1. Ti7CuAl6 (P2/m), neutral Ti vacancy (site 2 of 4), 28-atom cell: PBEsol density of electronic states g(E) within roughly 0.4 eV on either side of the Fermi level 0.922 states/eV per atom
2. Y3PdAg2 (P-3m1), (11-20) surface, 7.5-Å-thick slab: HSEsol WF 3.25 eV
3. Pd2AuZn6 (P-62m), neutral Pd-site vacancy (V_Pd), calculated in a cell of 27 atoms: MGGAC density of electronic states g(E) within roughly 0.4 eV on either side of the Fermi level 0.314 states/eV per atom
4. RuFeSi (Cmcm), (100) surface, 3.8-Å-thick slab: PBEsol WF 5.11 eV
5. SrTa2Nb2O6 (P4/mmm), neutral O-site vacancy (V_O) (4-fold site), calculated in a cell of 33 atoms: r²SCAN average outward relaxation of the first-neighbor shell around the defect -0.086 Å, largest atomic shift in the host crystal 0.087 Å
6. BaVSn2F8 (P-1), (010) surface, 16.5 Å film: HSE06 maximum spin magnetic moment on a single atom 2.435 Bohr magnetons
7. SrCa2ZnN (Pmmm), Na substituting for Sr (Na_Sr), sublattice concentration 1/6: HSE06 density of electronic states g(E) within roughly 0.4 eV on either side of the Fermi level 0.525 states/eV per atom
8. Ti3Ru2Sn3 (P-62m): MACE-MPA-0 (machine-learned potential) stiffness matrix element C44 49.53 GPa, νH 0.319, polycrystalline longitudinal elastic wave velocity vl 4.867 km/s, vt (polycrystal) 2.509 km/s, ΘD (elastic) 320.8 K
9. CaSn2Bi2 (R-3m), (10-11) surface, 7.7-Å-thick slab: PBEsol calculated energy gap 0.00 eV
10. Au4Ag5 (I4/mmm), (100) surface, 8.6-Å-thick slab: LDA (remark: doubtful: it includes the strain energy of another functional's geometry) surface energy 1.52 J m⁻²
11. RhCu3 (I4/mmm), (100) surface, 3.7-Å-thick slab: r²SCAN WF 4.79 eV
12. Ca2WO5 (C2), (001) surface, 5.4-Å-thick slab: SevenNet-0 (machine-learned potential) surface energy 0.64 J m⁻²
13. BaSrBiAt (R3m), (11-20) surface, 5.0 Å film: PBEsol surface energy 0.43 J m⁻²
14. Hf2Si (P-62m): WC (remark: doubtful: it includes the strain energy of another functional's geometry) formation energy -0.69 eV atom⁻¹ [experiment: Hf2Si (I4/mcm): formation enthalpy = -190 kJ/mol (298 K)]
15. Ga2TeSe (Pnma): HSE06+D3 (remark: doubtful: the k-mesh, or the interpolation on it, may be too coarse) average electron effective mass 0.25 m₀
16. ScZnSn (Pnma), (010) surface, 4.3-Å-thick slab: r²SCAN WF 4.31 eV
17. MgCd2SeTe2 (P1), I substituting for Se (I_Se) (next to 2 Cd and 2 Mg), sublattice concentration 1/6: HSE06 (remark: doubtful: it includes the strain energy of another functional's geometry) substitution energy 1.60 eV
18. Sc2Au2Zn3 (C2/m): HSE06 density of electronic states g(E) within roughly 0.2 eV on either side of the Fermi level 0.396 states/eV per atom
19. CaMgCu (P4/nmm), (100) surface, 8.5-Å-thick slab: r2SCAN+D3(BJ) WF 3.24 eV
20. Li2CoSnS4 (Pc), Na substituting for Li (Na_Li) (site 2 of 2), sublattice concentration 1/8: LDA (remark: doubtful: it includes the strain energy of another functional's geometry) substitution energy 0.46 eV
21. Ta2Au (Fmmm), (010) surface, 10.6-Å-thick slab: HSEsol WF 4.61 eV
22. La3ZnIn2 (P-3m1), (10-10) surface, 4.7-Å-thick slab: r²SCAN WF 2.91 eV
23. Mg2AuAg (P4/mmm), neutral Au-site vacancy (V_Au), 32-atom cell, μi = μi(pure element): r2SCAN-L (remark: doubtful: it includes the strain energy of another functional's geometry) formation enthalpy 1.25 eV
24. Pd3Ag (P6_3/mmc), (0001) surface, 4.6-Å-thick slab: PBEsol density of electronic states g(E) within roughly 0.2 eV on either side of the Fermi level 1.438 states/eV per atom
25. Ba2InGaO5 (Ima2), Zn substituting for Ga (Zn_Ga), sublattice concentration 1/4: WC (remark: doubtful: it includes the strain energy of another functional's geometry) substitution energy 2.54 eV
26. InGa3AsSb3 (R3m): optB88-vdW density of electronic states g(E) within roughly 0.4 eV on either side of the Fermi level 0.075 states/eV per atom
27. Ba2PdSe (R-3m), neutral Pd vacancy, 28-atom cell: r²SCAN (remark: doubtful: the moment doesn't fit the electron count, so bands are partly filled on this k-mesh) net magnetic moment of the simulation cell (spin only) 0.998 Bohr magnetons, maximum spin magnetic moment on a single atom 0.012 Bohr magnetons
28. La3Pt2NiSn3, (10-10) thin film, ≈13-Å-thick layer, indices in the ordered crystal's lattice basis: HSE06 WF 2.79 eV
29. Ir3NiSi2 (P-4m2), neutral Ni-site vacancy (V_Ni), 24-atom cell, μi = μi(pure element): MACE-MPA-0 (machine-learned potential) formation enthalpy 1.39 eV
30. Pt2Ge (P31m), Au substituting for Pt (Au_Pt) (11-fold site), sublattice concentration 1/18: r²SCAN density of electronic states g(E) within roughly 0.4 eV on either side of the Fermi level 0.164 states/eV per atom
31. Ca4Ni (R-3m), Zn substituting for Ni (Zn_Ni), sublattice concentration 1/7: LDA (remark: doubtful: it includes the strain energy of another functional's geometry) substitution energy -0.11 eV
32. Sc2PdPt3Zn3 (Cm): r²SCAN density of electronic states g(E) within roughly 0.4 eV on either side of the Fermi level 0.318 states/eV per atom, energy relative to the composition-weighted average of Sc2Pt4Zn3 and Sc2Pd4Zn3 in their C2/m forms -7.115 meV per atom